DFT results

Q: What does PBEsol give for GaAl$_{2}$N$_{3}$ in Imm2, #44 (-0.75% [001] uniaxial strain)?
A: The total energy per atom referenced to zero strain is 0.328 meV/atom and the uniaxial normal stress (compression negative) is -1.244 GPa.

Task: estimate the MACE-MPA-0 (machine-learned potential) result for RhIn$_{2}$ in Cmc2$_{1}$, #36 (+3% [001] uniaxial strain, lateral dimensions fixed).
Answer: total energy per atom referenced to zero strain 6.234 meV/atom and uniaxial normal stress (compression negative) 2.820 GPa

Task: estimate the PET-MAD-S 1.6 (machine-learned potential) result for LaLuNb2O8 in Cm (-2% biaxial strain in the (001) plane).
Answer: total energy per atom referenced to zero strain 7.261 meV/atom and avg. in-plane stress (+ = tension) -4.411 GPa

Q: What does r²SCAN give for ordered AlAs$_{0.8}$Sb$_{0.2}$ in I$\bar{4}$m2, #119 (-1% [001] uniaxial strain)?
A: The total energy per atom referenced to zero strain is 0.560 meV/atom and the uniaxial normal stress (compression negative) is -0.733 GPa.

Q: What does PBEsol give for tetragonal KNbO$_{3}$ (-4.5% [001] uniaxial strain)?
A: The total energy per atom referenced to zero strain is 16.24 meV/atom.

Task: estimate the r²SCAN result for ordered Mg$_{0.4}$Zn$_{0.6}$S$_{0.8}$Te$_{0.2}$ in R3m, #160 ((0001) plane strained biaxially by -1.5%).
Answer: total energy per atom referenced to zero strain 3.930 meV/atom and avg. in-plane stress (+ = tension) -1.902 GPa

Q: What does PBEsol give for In2Ga2PAs3 in P3m1 (+1.2% uniaxial strain along [0001])?
A: The total energy per atom referenced to zero strain is 1.335 meV/atom and the uniaxial normal stress (compression negative) is 1.442 GPa.

Task: estimate the PBEsol result for NbPO$_{5}$ in P4/nmm, #129 ((100) plane strained biaxially by +0.8%).
Answer: total energy per atom referenced to zero strain 1.139 meV/atom and avg. in-plane stress (+ = tension) 1.843 GPa

Task: estimate the LDA result for rock-salt SrO in Fm$\bar{3}$m, #225 (-0.5% [110] uniaxial strain).
Answer: total energy per atom referenced to zero strain 0.234 meV/atom and uniaxial normal stress (compression negative) -0.768 GPa

Q: What does rSCAN give for Sc$_{2}$InN$_{3}$ in P$\bar{3}$m1, #164 (+1% [0001] uniaxial strain, lateral dimensions fixed)?
A: The total energy per atom referenced to zero strain is 1.388 meV/atom and the uniaxial normal stress (compression negative) is 3.964 GPa.

Q: What does PET-OMat-S (machine-learned potential) give for Ti$_{2}$AgAl$_{3}$ in Cmmm, #65 ((010) plane strained biaxially by +0.75%)?
A: The total energy per atom referenced to zero strain is 1.104 meV/atom and the avg. in-plane stress (+ = tension) is 1.438 GPa.

Q: What does PBEsol give for CaHgCl$_{2}$ in R$\bar{3}$m, #166 (sheared by +3.38% between the [0001] and [11$\bar{2}$0] axes)?
A: The total energy per atom referenced to zero strain is 0.155 meV/atom and the stress in shear is 0.048 GPa.